ScTaO3S in C2/m, monoclinic was studied in r2SCAN+rVV10, where its crystal density equals 6.48 g cm⁻³, its decomposition energy (negative if stable) equals 90 meV per atom and its cohesion energy equals 6.98 eV/atom.

HfSn2O6 in Pnnm, orthorhombic was studied in r2SCAN+rVV10, where its net magnetic moment μ equals 0.0 Bohr magnetons per atom.

Within r2SCAN meta-GGA, Zn3MnVN4 in P-4, tetragonal is found to have a formation enthalpy of -0.4 eV/atom.

LaAlTcO5 in C2/c, monoclinic was studied in r2SCAN meta-GGA, where its crystal density equals 5.58 g cm⁻³, its decomposition energy (negative if stable) equals 27 meV per atom and its cohesion energy equals 6.36 eV/atom.

Within r2SCAN meta-GGA, Cr2Si in Pmmn, orthorhombic is found to have a net magnetic moment μ of 0.0 Bohr magnetons per atom.

The (01-12) face of FeMoF6 in R-3, rhombohedral was studied in r2SCAN+U, where its ionization potential equals 6.5 eV.

Within r2SCAN+rVV10, Be3Bi2P4 in P1, triclinic is found to have a V/N of 20 A^3/atom.

Within r2SCAN+rVV10, the (01-11) face of La2O2Se in P-3m1, trigonal is found to have an ionization potential of 4.7 eV.

Within r2SCAN meta-GGA, Ti2Nb3C in C2 is found to have a V/N of 16 A^3/atom.

Within r2SCAN+rVV10, Rh2SiSe5 in R-3m, rhombohedral is found to have a crystal density of 5.96 g cm⁻³, a decomposition energy (negative if stable) of 179 meV per atom, a cohesion energy of 4.11 eV/atom and a D(E_F) of 0.14 per eV per atom.

Within r2SCAN+rVV10, Ta2Bi2O in P1, triclinic is found to have a decomposition energy (negative if stable) of 93 meV per atom, a cohesion energy of 5.73 eV/atom and a D(E_F) of 0.48 per eV per atom.

Within r2SCAN+U, LaCu3AlTc3O12 in P2/c is found to have a net magnetization after relaxing the spin orientations of 0.04 T and a m_net per magnetic atom (spins free to rotate) of 0.11 μB.

Within r2SCAN0, Li3AlF6 in C2/m is found to have a formation enthalpy of -3.5 eV/atom. In the lab, Li3AlF6 (rhomb) shows a formation enthalpy of -3376.5 kJ/mol (298 K).

Within r2SCAN+rVV10, Mo20P13 in P-6, hexagonal (ISPIN = 1) is found to have a crystal density of 8.25 g cm⁻³, a cohesion energy of 5.54 eV/atom and a D(E_F) of 0.635 per eV per atom.

SrTiCu in Imma, orthorhombic was studied in r2SCAN meta-GGA, where its largest site-resolved magnetic moment equals 0.95 μB, its magnetisation μ_0M equals 0.00 T, its magnitude of the spin polarisation P at the Fermi energy equals 0.00 % and its lowest energy among non-FM spin configurations, referenced to FM equals -61 meV per magnetic atom.

Ba3P2F4 in P2/c was studied in r2SCAN meta-GGA, where its crystal density equals 4.33 g cm⁻³, its decomposition energy (negative if stable) equals 24 meV per atom and its cohesion energy equals 4.92 eV/atom.